{"formula": "α-cristobalite SiO2(101) with 2.4 OSiMe3 and 2.4 OH per nm²", "case": "C atom (in a molecule with no bond to the surface; bonded to 3 H and N; one of 6 alike) of intact adsorbed HfCp(NMe2)3, coverage 0.61 per nm²", "xc": "r2SCAN+rVV10", "remark": "one of several forms of this termination", "minimum bond distance r_min(C–H) [Å]": 1.09, "longest C–H bond [Å]": 1.10, "bond distance R(C–N) [Å]": 1.45, "vertical distance above the highest heavy atom of the adsorbate-free surface [Å]": 3.5}
{"formula": "Si–N bond cleavage in the silicon nitride cluster model Si(OH)2F-NHSiH3 by two HF molecules in aqueous solution", "case": "3 additional explicit water molecules, 1 M preassociated etchant, associative pathway", "xc": "PBE0-D3(BJ)/SMD//B3LYP-D4", "remark": "this method missed its lab check; ωB97M-V's Si-N barriers are far below those from measured etch rates", "Gibbs free energy barrier at 25 °C (largest rise from the reactants or any preceding minimum) [kJ mol⁻¹]": 46.8, "log10 of the per-bond transition state theory rate in s⁻¹ at 25 °C with 1 M preformed etchant complex": 4.6}
{"formula": "a parallel bilayer of CdI2-type ZnBr2 on PtSe2 in AbC BcA stacking", "case": "sites lettered from the bottom, anions in capitals, strained to a common lattice", "xc": "HSE06-D3(BJ) on r2SCAN+rVV10 geometries", "remark": "not checked against measurements", "electrostatic potential difference (vacuum above minus vacuum below) [mV]": 128.1}
{"formula": "C", "sg": "Fd-3m, #227", "case": "carbon–germanium defect pair (C_i–Ge_C), charge -1, spin 1/2, about Cs symmetry, nucleus: C with 4 C at 1.44 to 1.60 Å, 2.26 Å from the atom with the most spin, mean of 2 alike", "xc": "HSE06 hybrid DFT", "isotropic ¹³C hyperfine coupling constant [MHz]": 33.1, "anisotropic ¹³C HFC A_aniso (A∥ = A_iso + 2A_aniso) [MHz]": 3.40, "spin-up minus spin-down electron count in the atom's Voronoi cell [electrons]": 0.028, "s contribution to the site's PAW-sphere spin magnetisation [electrons]": 0.005, "atomic p spin population ρ_p (PAW sphere) [electrons]": 0.015}